According to HSE06, the Mg_Al–Li_Al complex in 2H-AlN (charge -1, spin 1, about Cs symmetry, nucleus: Li with 4 N at 1.92 to 2.23 Å, part of the defect, 2.15 Å from the atom with the most spin) has a principal ⁷Li hyperfine value (smallest in size) of -0.87 MHz, a principal ⁷Li hyperfine value (middle in size) of -3.37 MHz and a principal ⁷Li hyperfine value (largest in size) of -7.37 MHz.

According to HSE06, the Si_Ga–Li_Ga complex in alpha-GaN (charge +1, spin 1, about C1 symmetry, nucleus: Li with 4 N at 1.93 to 2.31 Å, part of the defect, 2.23 Å from the atom with the most spin) has a principal ⁷Li hyperfine value (smallest in size) of -2.36 MHz, a principal ⁷Li hyperfine value (middle in size) of -3.62 MHz and a principal ⁷Li hyperfine value (largest in size) of -7.57 MHz.

According to HSE06, the Liᵢ–Ca_Hf complex in monoclinic HfO₂ (charge 0, spin 1/2, about C1 symmetry, nucleus: Li with 4 O at 1.88 to 1.99 Å, 1 Ca at 2.34 Å and 1 Hf at 2.61 Å, part of the defect, 3.93 Å from the atom with the most spin) (remark: this charge is never the stable one) has a principal ⁷Li hyperfine value (smallest in size) of -0.45 MHz, a principal ⁷Li hyperfine value (middle in size) of -0.53 MHz and a principal ⁷Li hyperfine value (largest in size) of 0.61 MHz.

According to HSE06, Li on Zn's site next to Zn on Ga's site in InGaZnO4 (P2/m) (Ga and Zn ordered in rows, charge +1, spin 3/2, about C1 symmetry, nucleus: Li with 5 O at 1.91 to 2.31 Å, part of the defect, 1.97 Å from the atom with the most spin) has a principal ⁷Li hyperfine value (smallest in size) of -0.12 MHz, a principal ⁷Li hyperfine value (middle in size) of -2.72 MHz and a principal ⁷Li hyperfine value (largest in size) of -3.78 MHz.